monoclinic Pb7BeI16 (No. 8)
functional: r²SCAN+rVV10
density ρ: 5.69 g cm⁻³
formation energy with respect to competing phases: 33 meV atom⁻¹
E_coh: 2.70 eV per atom

monoclinic Mg(ClO4)2 (No. 14)
functional: r2SCAN
density ρ: 2.62 g cm⁻³
formation energy with respect to competing phases: 83 meV atom⁻¹
E_coh: 2.99 eV per atom
measured: density 2.6 g/cm³ (anhydrous)

SiC: 4H-SiC with 3 C added, in charge state +1, structure 86a50b
functional: our DFT code (PBEsol)
energy change from the start: -4.27 eV

Ti2Ta (I4/mmm), (110) surface
functional: PBE
work function Φ: 4.49 eV

In2ZrI6 (P21/c), gap: HSE06, wavelength: 589, thickness: 500
functional: PBE with spin-orbit coupling, by independent particles and with the shift to HSE06's gap
independent-particle electronic dielectric constant ε∞ with SOC: 7.24

Sb solute in Cu at T = 300 °C
functional: PBEsol energies in the five-frequency model
solute diffusion activation energy: 1.73 eV

orthorhombic AlOF(001) (No. 59)
functional: band alignment in G0W0 (on r²SCAN's bands)
ionization energy (G0W0): 10.40 eV
one-shot GW electron affinity at the most stable facet: 0.62 eV

trigonal SrAl2H2(01-11) (No. 164)
functional: r²SCAN+rVV10
work function Φ: 3.73 eV

TlScSe2 (P63/mmc), (0001) surface
functional: r²SCAN+rVV10
specific surface energy: 0.34 J/m²

monoclinic K12VO4(PO4)3 (No. 6), spin-paired calculation
functional: r2SCAN
ΔHf: -2.39 eV per atom

hydrogen at 260 °C in aluminum with 100 vacancies per million lattice sites
functional: PBE with harmonic transition-state theory and trapping
log10(D_app [m²/s]): -8.311
log10 of the permeability P in mol m^-1 s^-1 Pa^-0.5: -15.22

orthorhombic VNiP(210) (No. 62)
functional: PET-MAD, on a structure that it relaxed and DFT didn't
ΔE_ads of C* (MLFF energy, MLFF-optimised geometry): 2.53 eV
ΔE_ads of O* (MLFF energy, MLFF-optimised geometry): -0.93 eV
adsorption energy of C relative to that of O from a machine-learned potential (structures relaxed with the same potential): 3.46 eV

Sn point defect in the Al11Ga36In1N48 host
functional: HSE (32% exact exchange) with Kumagai-Oba charge correction
(+1/−1) charge transition level (CTL) depth: -0.238 eV
U_eff: 0.544 eV

CH3|Si2|H with 11.5×10¹² electrons per cm²
functional: VASP (PBE, rigid bands)
Stark-effect gap shift ΔEg: -1 meV
gate electrode voltage: 2.81 V
capacitance-equivalent thickness (CET): 1.67 nm

tetragonal CsCaBi (No. 129)
functional: r²SCAN+rVV10
magnetic moment: 0.00 μB per atom

ZnTe, doped with 10^17.62 cm⁻³ P, grown at 1000 °C with anion share 0.31
functional: HSE (33% exact exchange) defect energies with mass action
log10 of the p-type carrier density in 1/cm³: 17.54
log₁₀ of the solubility C_sol in cm⁻³: 19.54
supersaturation Δμ: -0.975 eV

as-grown Ge:Ga (Ga concentration 10^20 cm⁻³, growth at 800 °C)
functional: VASP (PBEsol with hybrid band edges)
log10 of the p-type carrier density in 1/cm³: 20.00
common logarithm of the compensating charge per cubic centimetre: 12.85
log₁₀ of the solubility C_sol in cm⁻³: 20.58
supersaturation Δμ: -0.380 eV

orthorhombic CaYGe3 (No. 71)
functional: r2SCAN
cell volume per atom: 22.6 Å^3/atom

YNi4Cd (F-43m)
functional: r2SCAN
density ρ: 8.55 g cm⁻³
formation energy with respect to competing phases: -33 meV atom⁻¹
E_coh: 4.28 eV per atom
DOS at the Fermi level: 0.49 per eV per atom

HfGaSb (I4/mmm)
functional: r2SCAN
bulk modulus: 99 GPa

tetragonal NaAlSi (No. 129)
functional: PBE
density ρ: 2.06 g cm⁻³
formation energy with respect to competing phases: -87 meV atom⁻¹
E_coh: 3.12 eV per atom
DOS at the Fermi level: 0.17 per eV per atom

Hg displaced from its lattice site in InP at −1.1% strain
functional: VASP (LDA)
threshold displacement energy: 8.30 eV
threshold electron beam energy for displacement damage: 507 keV
return barrier: 0.317 eV
volume change due to lattice relaxation around the pair: -12.5 Å^3

La3SbSe3 (Cc)
functional: r²SCAN+rVV10
density ρ: 6.54 g cm⁻³
formation energy with respect to competing phases: 3 meV atom⁻¹
E_coh: 5.48 eV per atom

Na2BaCe2As4 (R-3m)
functional: HSE06
calculated electronic band gap: 1.09 eV